## Cd2Zr2Zn in I4/mmm
PET-MAD-S 1.6 (machine-learned potential) results
lowest optical-branch frequency at the BZ center (negative for an imaginary mode): 73.29 cm-1

## HgPbSe2 in No. 8, at a pressure of 4 GPa
r2SCAN results
volume per atom: 27 Å3/atom

## TiZnSi in No. 63
HSE06 results
ΔHf: -0.4 eV/atom

## BaZrS3 in R-3c
r²SCAN+D3(BJ)-ATM results
remark: without LO-TO splitting
highest Γ-point phonon frequency: 440 cm-1